Simulation summary

We ran r²SCAN on the (100) arsenopyrite-type RuSbS surface (outermost layer S, subsurface Ru) and found that its surface energy per unit area is 1.3 J/m².